Computed values

Calculations on AgSn2TeSe3 (space group R-3m) with r2SCAN+rVV10 yield a bulk modulus B_0 of 52 GPa. Calculations on trigonal MnPS3 (space group P-31m) with r2SCAN+rVV10 yield a bulk modulus B_0 of 31 GPa. Calculations on orthorhombic Pt2PdFeO6 (space group Cmmm) with r2SCAN+U yield a bulk modulus B_0 of 215 GPa. Calculations on tetragonal Rh4Sr2GeAs3 (space group P-4m2) with r2SCAN yield a bulk modulus B_0 of 120 GPa. Calculations on cubic Zn2Ti (space group Fd-3m) with r2SCAN yield a bulk modulus B_0 of 119 GPa. Calculations on trigonal Bi2Rh4La3Sb2 (space group P-3m1) with r2SCAN yield a bulk modulus B_0 of 92 GPa. With r2SCAN, we obtain for monoclinic FeSrGe2 (space group P21/m) a bulk modulus B_0 of 62 GPa. With r2SCAN, we obtain for rhombohedral ZrHf2N2 (space group R-3m) a bulk modulus B_0 of 216 GPa. Calculations on monoclinic Al3Pt2Sr2 (space group C2/m) with r2SCAN yield a bulk modulus B_0 of 75 GPa. Calculations on orthorhombic Ga4Ag2YCa (space group Amm2) with r2SCAN yield a bulk modulus B_0 of 75 GPa. With r2SCAN, we obtain for ZrNb2B6 (space group P6/mmm) a bulk modulus B_0 of 277 GPa. Calculations on La2MoTe3O12 (space group Pnma) with r2SCAN yield a bulk modulus B_0 of 53 GPa.